DFT results

At the r²SCAN+rVV10 level, V_Ge[0] (site 3 of 3) in Sn4Ge4SSe7 in #6 (32-atom host supercell, chemical potentials taken from the elemental phases) shows a ΔEf of 1.3 eV.
At the DFT (r2SCAN) level, AlNbO4 in I41md shows a hole conductivity effective mass (directional harmonic mean) of 1.742 m₀.